Ag1 Au1 La6 (C2/m) was studied in DFT-PBEsol, where its lattice parameter along the a axis equals 7.478 angstrom, its unit-cell edge length b equals 7.475 angstrom and its length of lattice vector c equals 9.217 angstrom. Tungsten-site indium in O6 V2 W1 (P4_2/mnm) (1 of 4 replaced) was studied in DFT (r2SCAN), where its lattice parameter along the a axis equals 4.603 angstrom, its length of lattice vector c equals 8.957 angstrom, its avg. dopant–NN distance (6 neighbors) equals 2.149 angstrom and its change in average atomic volume equals 0.273 %. Titanium-site tantalum (6-fold site) in O1 Ti1 (P-62m) (1 of 18 replaced) was studied in DFT (r2SCAN), where its lattice parameter along the a axis equals 4.981 angstrom, its length of lattice vector c equals 2.892 angstrom, its avg. dopant–NN distance (6 neighbors) equals 2.117 angstrom and its change in average atomic volume equals 0.987 %. Within DFT (r2SCAN), Hf3Ti2C5 (Immm) is found to have a lattice parameter along the a axis of 3.204 angstrom, a unit-cell edge length b of 4.531 angstrom and a length of lattice vector c of 16.00 angstrom. Within DFT-PBEsol, UAu2Sn (R-3m) is found to have a lattice parameter along the a axis of 4.915 angstrom and a length of lattice vector c of 12.00 angstrom. Within DFT (r2SCAN), oxygen-site chlorine in Ni2 O4 Si1 (Fd-3m) (1 of 16 replaced) is found to have a lattice parameter along the a axis of 8.178 angstrom, a mean distance between the dopant and the closest atom of 2.116 angstrom and a change in average atomic volume of 5.099 %. Within r2SCAN+D3(BJ), sulfur-site iodine in 2H-TaS2 (1 of 16 replaced) is found to have a lattice parameter along the a axis of 3.342 angstrom, a length of lattice vector c of 12.40 angstrom, an avg. dopant–NN distance (3 neighbors) of 2.849 angstrom and a change in average atomic volume of 3.889 %. Within DFT (r2SCAN), mercury-site gallium in B2 CaHg (1 of 16 replaced) is found to have a lattice parameter along the a axis of 3.755 angstrom, an avg. dopant–NN distance (8 neighbors) of 3.221 angstrom and a change in average atomic volume of -0.427 %. Strontium-site lanthanum in O4 Sc2 Sr1 (Cmcm) (1 of 6 replaced) was studied in DFT (r2SCAN), where its lattice parameter along the a axis equals 3.186 angstrom, its unit-cell edge length b equals 10.43 angstrom, its length of lattice vector c equals 10.59 angstrom, its avg. dopant–NN distance (6 neighbors) equals 2.474 angstrom and its change in average atomic volume equals -0.039 %. Copper-site zinc (site 2 of 3) in Cu2 O3 (Cmmm) (1 of 12 replaced) was studied in DFT (r2SCAN), where its lattice parameter along the a axis equals 7.476 angstrom, its unit-cell edge length b equals 9.470 angstrom, its length of lattice vector c equals 2.836 angstrom, its avg. dopant–NN distance (4 neighbors) equals 1.896 angstrom and its change in average atomic volume equals 1.599 %. Within DFT (r2SCAN), germanium-site aluminum (next to 6 Fe and 3 Ta) in Fe1 Ge1 Ta1 (P-62m) (x_Al = 11.1%) (remark: doubtful: the cells may be in different spin or electronic states, so their differences needn't come from the stated change) is found to have a lattice parameter along the a axis of 6.582 angstrom, a length of lattice vector c of 3.417 angstrom, an avg. dopant–NN distance (9 neighbors) of 2.503 angstrom and a change in average atomic volume of 2.826 %. C15 Nb4 S1 Ta16 (Cm) was studied in DFT (r2SCAN), where its lattice parameter along the a axis equals 14.05 angstrom, its unit-cell edge length b equals 8.998 angstrom and its length of lattice vector c equals 9.973 angstrom.